Computed values

1. CeCoGeH (P4/nmm, No. 129), biaxially strained by -2.4% in the (110) plane: r2SCAN-L (remark: doubtful: the average over energy may be far from the value at the Fermi level itself, and can even change the other way) N(E) within ~0.2 eV of E_F 1.071 states/eV per atom
2. Hf4Co3Au (Pm), on the lattice of Hf4Pt3Au: r2SCAN+rVV10 N(E) within ~0.2 eV of E_F 0.802 states/eV per atom
3. SSb (P63mc, No. 186): r2SCAN+D3(BJ) (remark: doubtful) N(E) within ~0.2 eV of E_F 0.703 states/eV per atom, average Fermi velocity 5.139 10⁵ m/s
4. Cu2ZnSi2 (C2/m), +2% biaxial strain in the (001) plane: r2SCAN-L N(E) within ~0.2 eV of E_F 0.323 states/eV per atom
5. OSc6 (P-31m, No. 162), biaxially strained by -3.6% in the (0001) plane: HSE06 N(E) within ~0.2 eV of E_F 0.911 states/eV per atom
6. Ag5Ta (C2/m, No. 12): r2SCAN N(E) within ~0.2 eV of E_F 0.406 states/eV per atom, G_H 39.46 GPa, modulus of elasticity (Hill average) 107.2 GPa, Poisson's ratio from the Hill-averaged bulk and shear moduli 0.358, v_L (polycrystal) 3.926 km/s, transverse sound velocity v_t of the polycrystalline aggregate 1.845 km/s
7. SnCd2STe2 (Imm2): vdW-DF2 N(E) within ~0.2 eV of E_F 0.210 states/eV per atom
8. Co2AuSn (P4/mmm): PBEsol+SOC N(E) within ~0.2 eV of E_F 0.820 states/eV per atom, highest spin moment of any atom 0.643 μB, maximum magnitude of the site-projected orbital moment 0.026 μB
9. Lu3O (P63/mcm, No. 193), biaxially strained by +1.6% in the (10-10) plane: HSE06 N(E) within ~0.2 eV of E_F 0.616 states/eV per atom, elastic strain energy 4.687 meV/atom, avg. in-plane stress (+ = tension) 2.130 GPa
10. anti-CdI2-type dititanium oxide (P-3m1, No. 164): r2SCAN+SOC N(E) within ~0.2 eV of E_F 0.322 states/eV per atom
11. silver indium selenide (R-3m, No. 166): PBEsol+D3(BJ) N(E) within ~0.2 eV of E_F 0.373 states/eV per atom, average Fermi velocity 4.730 10⁵ m/s
12. PtS3TeW (P3m1, No. 156): r2SCAN+rVV10 N(E) within ~0.2 eV of E_F 0.395 states/eV per atom
13. NdO6RuSr2 (Fm-3m, No. 225): PBEsol (remark: doubtful) N(E) within ~0.2 eV of E_F 0.884 states/eV per atom, spin polarization near E_F 55.41 %, highest spin moment of any atom 2.157 μB
14. Al2CoHf2Ir2Ni (P-4m2, No. 115): r2SCAN N(E) within ~0.2 eV of E_F 0.411 states/eV per atom, spin polarization near E_F 32.81 %, highest spin moment of any atom 1.414 μB
15. diplatinum silicide (I4/mmm, No. 139), under uniaxial strain of +1% in the [110] direction: LDA N(E) within ~0.2 eV of E_F 0.270 states/eV per atom, average Fermi velocity 9.817 10⁵ m/s
16. Co6TaTi (Pmm2, No. 25), biaxially strained by -1% in the (001) plane: PBEsol N(E) within ~0.2 eV of E_F 1.135 states/eV per atom, spin polarization near E_F -46.18 %, highest spin moment of any atom 0.981 μB, elastic strain energy 2.910 meV/atom, avg. in-plane stress (+ = tension) -4.060 GPa